[HSE06 (partly with r2SCAN force constants) + T-matrix] 3C-SiC (F-43m), F on C's site, charge +2, 1 unpaired electron (remark: not checked against measurements; the defect's scattering is probably a little low; a charged defect's resonance can depend on the cell's size; leaves out scattering by the defect's spin or reorientation; from a small supercell, whose images affect the defect strongly; rough, as an atom is too loosely held to be harmonic): lowest resonant phonon-scattering frequency (sharp or broad, from the scattering phase shifts) = 3.0 THz